Q: What does PBEsol give for As2F2OSr2Ti2 [I4/mmm, tetragonal] (constrained to the Sr2Ti2Sb2OF2 lattice)?
A: The electronic density of states near the Fermi level (within about 0.2 eV) is 0.420 states/eV per atom.

Q: What does PBEsol give for Co2PtSi3Ti3 [Cm, monoclinic]?
A: The electronic density of states near the Fermi level (within about 0.2 eV) is 0.698 states/eV per atom.

Task: estimate the r2SCAN result for BiTa5 [Cmmm, orthorhombic].
Answer: electronic density of states near the Fermi level (within about 0.2 eV) 0.649 states/eV per atom

Q: What does r2SCAN give for S6Ta3W [R3, rhombohedral]?
A: The electronic density of states near the Fermi level (within about 0.2 eV) is 0.511 states/eV per atom.

Q: What does rev-vdW-DF2 give for OSc2Y2 [P4/mmm, tetragonal] (2 GPa)?
A: The electronic density of states near the Fermi level (within about 0.2 eV) is 1.068 states/eV per atom.

Q: What does HSE06 give for NZr2 [I41/amd, tetragonal]?
A: The electronic density of states near the Fermi level (within about 0.2 eV) is 0.316 states/eV per atom.

Task: estimate the HISS result for As2BaNb [R-3m, rhombohedral] (constrained to the BaNbP2 lattice).
Answer: electronic density of states near the Fermi level (within about 0.2 eV) 0.480 states/eV per atom and mean carrier speed at the Fermi energy 4.862 10⁵ m/s

Q: What does PBEsol give for Cs2O6RbRh [Fm-3m, cubic] ((001)-plane biaxial strain: -1%) (remark: doubtful: the average over energy may be far from the value at the Fermi level itself, and can even change the other way)?
A: The electronic density of states near the Fermi level (within about 0.2 eV) is 1.304 states/eV per atom.

Task: estimate the HSE06 result for CdRhSi2 [P4/nmm, tetragonal] (constrained to the ZnRhSi2 lattice).
Answer: electronic density of states near the Fermi level (within about 0.2 eV) 0.239 states/eV per atom

Task: estimate the HSE06 result for Al2Mn3Si [Cmmm, orthorhombic] (constrained to the Mn3Al2Ge lattice).
Answer: electronic density of states near the Fermi level (within about 0.2 eV) 0.425 states/eV per atom, degree of spin polarisation around EF -46.15 % and maximum local spin moment 3.413 μ_B

Task: estimate the r2SCAN result for GaHf3N2 [Immm, orthorhombic].
Answer: electronic density of states near the Fermi level (within about 0.2 eV) 0.264 states/eV per atom

Q: What does SOGGA11 give for AgCuInSn [Pmm2, orthorhombic]?
A: The electronic density of states near the Fermi level (within about 0.2 eV) is 0.374 states/eV per atom.

Q: What does PBEsol give for Zr6GaP2 [P-62m] (+3% biaxial strain in the (0001) plane)?
A: The electronic density of states near the Fermi level (within about 0.2 eV) is 0.380 states/eV per atom, the total energy per atom referenced to zero strain is 25.07 meV per atom and the average in-plane stress (σxx + σyy)/2 (tensile > 0) is 6.887 GPa.

Task: estimate the SCAN result for Y2AgGe6 [Amm2] (remark: doubtful: the k-mesh, or the interpolation on it, may be too coarse).
Answer: electronic density of states near the Fermi level (within about 0.2 eV) 0.280 states/eV per atom

Task: estimate the revTPSS result for NbAu2 [P6/mmm].
Answer: electronic density of states near the Fermi level (within about 0.2 eV) 0.326 states/eV per atom and mean carrier speed at the Fermi energy 6.036 10⁵ m/s

Q: What does GAM give for BaSbY [I4/mmm, tetragonal] (constrained to the BaYBi lattice)?
A: The electronic density of states near the Fermi level (within about 0.2 eV) is 1.381 states/eV per atom.

Task: estimate the LDA result for Ni2PtSi [Pmma, orthorhombic] (remark: doubtful: the cell's symmetry or starting geometry may have kept it from a lower structure).
Answer: electronic density of states near the Fermi level (within about 0.2 eV) 0.619 states/eV per atom

Task: estimate the r2SCAN result for Ge3V2Zr2 [C2/m, monoclinic].
Answer: electronic density of states near the Fermi level (within about 0.2 eV) 0.475 states/eV per atom

Task: estimate the r2SCAN result for GaNaNi2 [P63/mmc, hexagonal].
Answer: electronic density of states near the Fermi level (within about 0.2 eV) 0.601 states/eV per atom, Hill shear modulus 25.46 GPa, isotropic Young's modulus in the Voigt–Reuss–Hill (VRH) scheme 65.23 GPa, C11 185.0 GPa, C12 73.75 GPa and C13 -0.62 GPa

Q: What does r2SCAN give for In3Sb2As [I4/mmm]?
A: The electronic density of states near the Fermi level (within about 0.2 eV) is 0.545 states/eV per atom.

Task: estimate the SCAN result for Bi2In [P6/mmm, hexagonal] ([1-100] axis strained uniaxially by +1.6%).
Answer: electronic density of states near the Fermi level (within about 0.2 eV) 0.484 states/eV per atom and mean carrier speed at the Fermi energy 10.57 10⁵ m/s

Task: estimate the HSE06 result for Cu6MnMo [P-6m2, hexagonal] (constrained to the MoMnCo6 lattice).
Answer: electronic density of states near the Fermi level (within about 0.2 eV) 0.325 states/eV per atom, degree of spin polarisation around EF -25.86 % and maximum local spin moment 4.419 μ_B

Task: estimate the LDA result for double perovskite CuO6Sr2W.
Answer: electronic density of states near the Fermi level (within about 0.2 eV) 0.316 states/eV per atom

Q: What does BEEF-vdW give for BMn2 [I4/mcm, tetragonal] ([100] axis strained uniaxially by -3%)?
A: The electronic density of states near the Fermi level (within about 0.2 eV) is 0.938 states/eV per atom, the total energy per atom referenced to zero strain is 10.62 meV per atom and the axial stress under uniaxial loading (tensile positive) is -12.98 GPa.

Q: What does HSE06 give for Br6GaTi [R-3, rhombohedral]?
A: The electronic density of states near the Fermi level (within about 0.2 eV) is 0.221 states/eV per atom, the Hill shear modulus is 18.34 GPa, the isotropic Young's modulus in the Voigt–Reuss–Hill (VRH) scheme is 42.62 GPa, the C11 is 38.73 GPa, the C12 is 3.49 GPa and the C13 is 14.09 GPa.

Q: What does optPBE-vdW give for AuCu4Rh [Pmmm, orthorhombic] ((001)-plane biaxial strain: -3%)?
A: The electronic density of states near the Fermi level (within about 0.2 eV) is 0.665 states/eV per atom.

Task: estimate the PBEsol result for CSiW3 [Cmcm, orthorhombic].
Answer: electronic density of states near the Fermi level (within about 0.2 eV) 0.669 states/eV per atom, Hill shear modulus 91.41 GPa, isotropic Young's modulus in the Voigt–Reuss–Hill (VRH) scheme 247.7 GPa, polycrystalline Poisson's ratio ν (Hill average) 0.355, longitudinal sound speed in the polycrystalline material 5.190 km s⁻¹ and speed of sound (shear waves, polycrystal) 2.460 km s⁻¹

Q: What does r2SCAN+rVV10 give for CoPd2Sc4Zn [R-3m, rhombohedral]?
A: The electronic density of states near the Fermi level (within about 0.2 eV) is 0.568 states/eV per atom.

Task: estimate the r2SCAN result for MoNb5 [P4/mmm, tetragonal] (strained +3.6% in shear between [001] and [110]).
Answer: electronic density of states near the Fermi level (within about 0.2 eV) 1.138 states/eV per atom, total energy per atom referenced to zero strain 1.314 meV per atom and τ_shear 0.848 GPa

Task: estimate the rev-vdW-DF2 result for AgCuSe6 [C2/m] (-1% biaxial strain in the (100) plane).
Answer: electronic density of states near the Fermi level (within about 0.2 eV) 0.364 states/eV per atom, total energy per atom referenced to zero strain 0.748 meV per atom and average in-plane stress (σxx + σyy)/2 (tensile > 0) -0.465 GPa

Task: estimate the PBEsol result for Co2Pt2Ni3 [C2/m] (+1.6% uniaxial strain along [010]).
Answer: electronic density of states near the Fermi level (within about 0.2 eV) 1.072 states/eV per atom, degree of spin polarisation around EF -68.34 %, maximum local spin moment 1.819 μ_B, total energy per atom referenced to zero strain 1.687 meV per atom and axial stress under uniaxial loading (tensile positive) 2.808 GPa

Q: What does SOGGA give for BaGe2Ni [Cmcm, orthorhombic]?
A: The electronic density of states near the Fermi level (within about 0.2 eV) is 0.640 states/eV per atom.